{"compound": "monoclinic zirconium(IV) oxide", "space_group": "P2₁/c", "system": "C–N complex (C_O–N_O), charge +2, spin 1/2, on the O site with 3 Zr at a mean 2.09 Å and the O site with 3 Zr at a mean 2.09 Å, about C1 symmetry, nucleus: Zr with 5 O at 2.06 to 2.18 Å, 1 N at 2.28 Å and 1 C at 2.29 Å, 2.29 Å from the atom with the most spin", "method": "r2SCAN on HSE06 geometries", "remark": "not checked against measurements", "quadrupole interaction constant eQV_zz/h for zirconium-91 [MHz]": 33.1}
{"compound": "ordered Hf₀.₅Zr₀.₅O₂", "space_group": "Pc", "system": "Hf-site Cr, polar orthorhombic phase, Hf and Zr in alternate (001) planes, charge -1, spin 3/2, about C1 symmetry, nucleus: Zr with 7 O at 2.04 to 2.27 Å, 3.36 Å from the atom with the most spin", "method": "r2SCAN on HSE06 geometries", "remark": "not checked against measurements", "quadrupole interaction constant eQV_zz/h for zirconium-91 [MHz]": -21.9}